First-principles data

Within r²SCAN, a Ga atom (bonded to 4 O; 3.10 Å from the defect) at interstitial H (charge +1; as a hydroxyl; nearest metals Ga at 2.3 Å, Ga at 2.6 Å, In at 2.7 Å, Ga at 2.9 Å and Ga at 3.1 Å) in amorphous InGaZnO4 with a low mass density of 4.75 g cm⁻³ (remark: not checked against measurements; a learned potential made the glass; includes a lasting rearrangement of the glass; without the cell's charged background, about 0.2 eV higher per unit of positive charge; with the core hole its sign may differ) is found to have a Ga 1s binding energy shift without final-state effects, relative to the Ga average in the defect-free film of 0.12 eV and a change in the atom's initial-state Ga 1s binding energy on introducing the defect of 0.43 eV.

Within r²SCAN, a Ga atom (bonded to 5 O and 1 H; to 5 O without the defect; 2.03 Å from the defect) at interstitial H (charge -1; as H on metal; nearest metals Ga at 1.6 Å, Ga at 2.0 Å, Ga at 2.4 Å, In at 3.1 Å and Ga at 3.2 Å) in In-Ga-O in the amorphous phase (In:Ga at. ratio 1:5) (remark: not checked against measurements; a learned potential made the glass; usually not the lowest form at this charge; without the cell's charged background, about 0.2 eV higher per unit of positive charge; with the core hole its sign may differ) is found to have a Ga 1s binding energy shift without final-state effects, relative to the Ga average in the defect-free film of -0.14 eV and a change in the atom's initial-state Ga 1s binding energy on introducing the defect of -0.10 eV.

Within r²SCAN, a Ga atom (bonded to 5 O; 3.44 Å from the defect) at interstitial H (charge +1; as a hydroxyl; nearest metals In at 2.7 Å, In at 2.8 Å, In at 2.9 Å, In at 3.0 Å and In at 3.1 Å) in amorphous 4:1:1 indium-gallium-zinc oxide (remark: not checked against measurements; a learned potential made the glass; includes a lasting rearrangement of the glass; without the cell's charged background, about 0.2 eV higher per unit of positive charge; with the core hole its sign may differ) is found to have a Ga 1s binding energy shift without final-state effects, relative to the Ga average in the defect-free film of 0.18 eV and a change in the atom's initial-state Ga 1s binding energy on introducing the defect of 0.07 eV.

A Ga atom (bonded to 5 O; to 4 O without the defect; 3.35 Å from the defect) at an O vacancy (charge 0; the missing O was bonded to 3 Ga; nearest metals Ga at 1.2 Å, Ga at 1.9 Å, Ga at 2.5 Å, Ga at 3.3 Å and Ga at 3.4 Å) in amorphous Ga2O3 was studied in r²SCAN (remark: not checked against measurements; a learned potential made the glass; includes a lasting rearrangement of the glass; with the core hole its sign may differ), where its Ga 1s binding energy shift without final-state effects, relative to the Ga average in the defect-free film equals 0.59 eV and its change in the atom's initial-state Ga 1s binding energy on introducing the defect equals 0.40 eV.